Calculated properties

With LDA on PBEsol geometries, we obtain for amorphous Cu80P20 (a-Cu80P20) (quenched from the melt) (remark: a learned potential made the glass) a density of states at the Fermi energy N(EF) of 0.28 states/(eV atom).
With a collision-limit estimate on ωB97M-V//PBE0-D3(BJ), we obtain for the gas-phase reaction GaCl2(OiPr) → GaCl2 + OiPr (remark: not checked against measurements) an upper limit of log10 k∞ (k∞ in s⁻¹) at 200 °C of -20.4, an upper limit of log10 k∞ (k∞ in s⁻¹) at 300 °C of -13.4 and an upper limit of log10 k∞ (k∞ in s⁻¹) at 400 °C of -8.5.
Calculations on B-doped layered hexagonal AlN (4.17% of cation sites, layers held flat) (-1% biaxial strain relative to the wurtzite phase's (0001) plane, one Al46B2N48 SQS cell) with r²SCAN+rVV10 yield a volume per cation of 18.37 Å^3, a c/a lattice parameter ratio of 1.493 and an in-plane film stress, averaged over the two in-plane directions (tensile > 0) of -38.0 GPa.
Calculations on the Be_Ga-H_i associate in zinc-blende gallium arsenide (space group F-43m) (charge 0, C3v symmetry, local vibrational mode: the 3rd highest of 4, a bend or wag of H across its bonds to As and Be, 2-fold degenerate) with r2SCAN (remark: less sure, as it changed much in a smaller cell) yield a harmonic wavenumber ν̃ of 377 cm-1.
With transition-state theory on r²SCAN+rVV10, we obtain for the reaction [C4H9S]* + InMe3 → Me* + [C4H9S]InMe2 (InMe3 = trimethylindium) at a full inhibitor layer of butanethiol (bound by BuSH → C4H9S* + ½ H2; 5.9 per nm²) on bare Mo(110) surface (1.54 nm² supercell, gas pressure 10 Pa) (remark: not checked against measurements; from a constrained structure, not a true saddle; the top may be a constrained point on the way into the layer; with estimated vibrations) an Arrhenius parameter Ea for the rate constant from the adsorbed state at 250 °C of 3.00 eV, a log10(ν / s⁻¹) of the reaction out of the adsorbed state at 250 °C of 12.1, a common logarithm of the forward reaction rate coefficient (per second, from the adsorbed state) at 250 °C of -16.8 and a base-10 logarithm of the reactive sticking coefficient, 250 °C of -29.8.
Calculations on Al on Zr's site next to a vacancy of O in HfZrO4 (space group Pc) (polar orthorhombic phase, Hf and Zr in alternate (001) planes, charge -1, on the O site with 2 Hf at 2.12 to 2.24 Å and 2 Zr at 2.15 to 2.26 Å, atom: Al with 6 O at 1.90 to 2.13 Å, part of the defect) with r2SCAN (remark: the vacancy's electrons may be shared out unevenly) yield a ground-state partial charge on aluminum from Bader analysis of 2.52 e.
With harmonic transition-state theory on rev-vdW-DF2, we obtain for *CH2CHCHO → *CH2CHCO + *H over Ru(0001) (remark: this method missed its lab check on barriers) a log10 of the rate constant of the forward reaction in s⁻¹ at 200 °C of 11.8, a log10 of the rate constant of the forward reaction in s⁻¹ at 300 °C of 11.9, a log10 of the rate constant of the forward reaction in s⁻¹ at 400 °C of 12.1, a log10(k_rev/s⁻¹) at 300 °C, per site at unit coverages of 8.2 and a log10 of the fraction of gas-phase collisions with the surface that lead to reaction at 300 °C of 0.0.
With transition-state theory on optB88-vdW//r²SCAN+rVV10, we obtain for the reaction O-H* + HfCl4 → O-HfCl3* + HCl at a full inhibitor layer of acetylacetone (enol) (bound by Hacac + OH* → C5H7O2* + H2O; 3.0 per nm²) on hydroxylated monoclinic ZrO2(-111), with 4.5 bridging OH per nm² (1.33 nm² cell, gas at 10 Pa) (remark: not checked against measurements; from a constrained structure, not a true saddle; with estimated vibrations) a common logarithm of the net per-site reaction rate in s⁻¹ at 150 °C, competition from other reactions ignored of -4.3, a common logarithm of the net per-site reaction rate in s⁻¹ at 250 °C, competition from other reactions ignored of -3.6 and a common logarithm of the net per-site reaction rate in s⁻¹ at 350 °C, competition from other reactions ignored of -3.0.
With r²SCAN-D4//ωB97X-D3(BJ), we obtain for the gas-phase DEA reaction MoO2Br2 + e⁻ → MoOBr2⁻ + O (remark: not checked against measurements) a thermochemical reaction threshold ΔE(0 K) of 4.41 eV.
With transition-state theory on RPBE//r²SCAN+rVV10, we obtain for the etch step (*O)2(*S)SiF + HF(g) + H2O(g) → (*O)2SiF2 + *SH + H2O(g) (HF breaking the Si-S back bond, with H2O as the proton's relay; S in place of one of the site's O neighbours) on α-cristobalite SiO2(101) at a single-silanol coverage of 4.9 groups/nm² (simulation cell of 1.63 nm²) (remark: r2SCAN+rVV10 missed its lab check on barriers; the products lie above the transition state) a log₁₀[k(25 °C)/s⁻¹] for reaction from the adsorbed complex of -8.5, a log₁₀[k(250 °C)/s⁻¹] for reaction from the adsorbed complex of 0.3 and a log₁₀[k(600 °C)/s⁻¹] for reaction from the adsorbed complex of 4.9.
Calculations on the gas-phase dissociative electron attachment e⁻ + B(O)H → BH⁻ + O with PBE0-D3(BJ)//ωB97X-D3(BJ) (remark: not checked against measurements) yield a thermochemical reaction threshold ΔE(0 K) of 9.22 eV.
Calculations on an O atom (bonded to 2 In and 2 Zn at 1.98 to 2.29 Å) in a-In-Zn-O (cation ratio In:Zn = 1:3) (quenched, defect-free, sample ID 1) with r²SCAN with semicore states (remark: such values missed their lab check; a learned potential made the glass) yield a C_Q (e²qQ/h) of ¹⁷O of 3.16 MHz.